| Compound | Symmetry | System | Method | Remark | Surface energy σ [J m⁻²] |
|---|---|---|---|---|---|
| Zr3O | No. 167 | (10-10) surface, thickness t = 8.1 Å | optPBE-vdW | doubtful: it includes the strain energy of another functional's geometry | 1.91 |
| SrSn5 | Immm | (010) surface, 10.4 Å film | DFT (PBEsol) | - | 0.67 |
| LaCrSe3 | No. 62 | (010) surface, thickness t = 7.9 Å | PET-OMat-S (machine-learned potential) | - | 0.65 |
| CaRu2As2 | I4/mmm | (100) surface, 8.3 Å film | r2SCAN meta-GGA | - | 1.57 |
| IrPTe | P213 | (001) surface, 6.0 Å film | PET-OMAD-S (machine-learned potential) | - | 1.15 |
| Zr2NiAsP | No. 194 | (11-20) surface, thickness t = 5.7 Å | HSE06 hybrid DFT | doubtful: it includes the strain energy of another functional's geometry | 1.90 |
| GeO2 | No. 12 | (001) surface, thickness t = 6.0 Å | r2SCAN meta-GGA | - | 0.69 |
| Ba2AgCu | No. 11 | (010) surface, thickness t = 6.9 Å | DFT (PBEsol) | - | 0.53 |
| Ta2W5 | R-3m | (0001) surface, 19.3 Å film | r2SCAN meta-GGA | - | 3.70 |
| LaNi2In | No. 166 | (11-20) surface, thickness t = 8.8 Å | MS-PBEl | doubtful: it includes the strain energy of another functional's geometry | 1.16 |
| BaLaTe2 | No. 166 | (11-20) surface, thickness t = 9.3 Å | r2SCAN+rVV10 | - | 0.77 |
| Mn5Ge | No. 65 | (100) surface, thickness t = 5.6 Å | MACE-MPA-0 (machine-learned potential) | - | 2.25 |
| HfZrSn | No. 62 | (001) surface, thickness t = 13.6 Å | DFT (PBEsol) | - | 1.87 |
| Ba4SrAu | No. 11 | (010) surface, thickness t = 16.7 Å | r2SCAN meta-GGA | - | 0.33 |
| Pt2Cu | Pnma | (001) surface, 8.1 Å film | r2SCAN+SOC | doubtful: it includes the strain energy of another functional's geometry | 1.83 |
| LaPtAs | I41md | (110) surface, 4.5 Å film | r2SCAN meta-GGA | - | 1.03 |